| Formula | Space group | System | Theory | Remark | Result |
|---|---|---|---|---|---|
| HMe-amd adsorbed on Cu(111) | - | HMe-amd: N,N'-dimethylacetamidine | r²SCAN+rVV10//rev-vdW-DF2 | the same calculation in rev-vdW-DF2 missed its lab check on binding energies | harmonic-oscillator adsorption free energy at 10 Pa, 200 °C 0.08 eV; harmonic-oscillator adsorption free energy at 10 Pa, 300 °C 0.35 eV; harmonic-oscillator adsorption free energy at 10 Pa, 400 °C 0.61 eV |
| gaseous TiCpMe3 | - | name: (cyclopentadienyl)trimethyltitanium | PBE0-D3(BJ)//ωB97X-D3(BJ) | not checked against measurements | vertical ionization energy 8.77 eV; adiabatic ionization potential with rearrangement of the cation 6.21 eV; vertical first electron affinity 0.14 eV; adiabatic electron affinity Eea 0.65 eV; VDE (anion) 0.97 eV |
| the reaction Rh(acac)(cod)* + O* → Rh(acac)* + cyclo[CH(O)CH2CH2CHCHCH2CH2CH]* on Rh(111) | - | acac: acetylacetonate, cod: 1,5-cyclooctadiene | RPBE//rev-vdW-DF2 | this method puts whole depositions too far uphill | reaction energy for separately adsorbed reactants and products 1.33 eV |
| gaseous NbH(NH2)Cp(CO)3 | - | - | ωB97X-D3(BJ) | - | dipole moment 2.12 D |
| gaseous Ru(acac)2(CO)2 | - | name: bis(acetylacetonato)dicarbonylruthenium | binary-encounter-Bethe (BEB) theory on Hartree-Fock orbitals with an ωB97M-V threshold | not checked against measurements; Hartree-Fock's electronic state may differ from DFT's | maximum total electron ionization cross section σ_max 37.0 Å²; electron energy at the ionization cross section maximum 86 eV |
| wurtzite GaN | #186 | Ge substituting for N, defect charge of -1 | DFT-r2SCAN | - | average net Bader charge of 4 gallium atoms at a distance of 2.2 Å from the defect centre 1.25 e; Bader charge of one Ga atom 3.2 Å from the defect center 1.62 e; average net Bader charge of 10 nitrogen atoms at a distance of 3.3 Å from the defect centre -1.61 e |
| a-SiO₂ (4.1 OH/nm²) | - | band of the C-H stretch of CH2 bonded to C and N (the lower in wavenumber of 2 such; one mode per cell) at the reacting site before the step O-H* + O-Hf(NEtMe)3* → (O)2Hf(NEtMe)2* + HNEtMe (earlier: Hf(NEtMe)4 binds at O-H and loses NEtMe as HNEtMe), simulation cell of 1.5 nm² | rev-vdW-DF2 | such values missed their lab check in r2SCAN+rVV10; one small patch, and a learned potential made the glass | harmonic wavenumber 2854 cm⁻¹ |
| gas-phase reaction SrBr2 → SrBr + Br | - | - | a collision-limit estimate on PBE0-D3(BJ) | not checked against measurements | upper-bound log10 k(p→∞) at 200 °C, with k in s⁻¹ -29.7; upper-bound log10 k(p→∞) at 300 °C, with k in s⁻¹ -21.8; upper-bound log10 k(p→∞) at 400 °C, with k in s⁻¹ -16.2 |